Simulation summary

ωB97M-V//ωB97X-D3(BJ) run on SiCl2⁻ formation from gaseous SiCl2(OH2) by electron-induced dipolar dissociation with loss of H2O⁺ (remark: not checked against measurements) finished: thermochemical threshold energy at 0 K = 11.87 eV
PBE0-D3(BJ)//ωB97X-D3(BJ) run on gas-phase ion-pair dissociation e⁻ + SeF2 → SeF⁺ + F⁻ + e⁻ (remark: not checked against measurements) finished: thermochemical threshold energy at 0 K = 10.02 eV
ωB97M-V//ωB97X-D3(BJ) run on gas-phase dissociative ionization e⁻ + CH2SiMe3 → CH3Si(CH)(CH3)2⁺ (rearranged) + H + 2 e⁻, parent molecule: trimethylsilylmethyl radical (remark: not checked against measurements) finished: thermochemical threshold energy at 0 K = 10.06 eV
B2GP-PLYP-D3(BJ)//ωB97X-D3(BJ) run on the gas-phase dissociative electron attachment e⁻ + BMe2(NH2) → BMe(NH2) + CH3⁻ (remark: not checked against measurements) finished: thermochemical threshold energy at 0 K = 4.39 eV
r2SCAN-D4//ωB97X-D3(BJ) run on gas-phase dissociative electron attachment e⁻ + MoMeCl2 → MoMeCl⁻ + Cl (remark: not checked against measurements) finished: thermochemical threshold energy at 0 K = 2.70 eV
ωB97M-V//ωB97X-D3(BJ) run on gas-phase dissociative ionization e⁻ + AcOMe → CH3OC(O)CH2⁺ (rearranged) + H + 2 e⁻, parent molecule: methyl acetate finished: thermochemical threshold energy at 0 K = 12.57 eV
B2GP-PLYP-D3(BJ)//ωB97X-D3(BJ) run on gas-phase dissociative electron attachment e⁻ + Co(CO)2(NO)(CNMe) → Co(CO)2(NO)⁻ + CNMe, CNMe: methyl isocyanide (remark: not checked against measurements) finished: thermochemical threshold energy at 0 K = 0.14 eV
B2GP-PLYP-D3(BJ)//ωB97X-D3(BJ) run on gas-phase ion-pair formation e⁻ + c-C4H6F2 → C4H5F2⁺ (SMILES FC1(F)[CH]CC1) (rearranged) + H⁻ + e⁻, parent molecule: 1,1-difluorocyclobutane (remark: not checked against measurements) finished: thermochemical threshold energy at 0 K = 10.77 eV